First-principles data

Q: What does HSE06@PBE give for a sheet of WMoSe2Te2?
A: The calculated band gap is 1.71 eV.

Task: estimate the r²SCAN result for ordered La₂Hf₁.₅Ti₀.₅O₇ (R-3m, No. 166).
Answer: calculated band gap 3.76 eV